DFT results

Crystal & System & Theory & Remark & E$_a$ from the adsorbed state [eV] & Apparent barrier (transition state vs. separated reactants) [eV] \\
\hline
methylated a-SiO$_2$ (SiOCH model) with 2.8 Si-CH$_3$ and 1.4 OH per nm² & reaction OH* + pyrrole → NC4H4* + H2O, surface cell area 1.45 nm² & HSE06-D3(BJ)//r2SCAN+rVV10 & r2SCAN+rVV10 missed its lab check on barriers; one patch of a glass that a learned potential made; the slab may have a lower form & 2.08 & 1.33 \\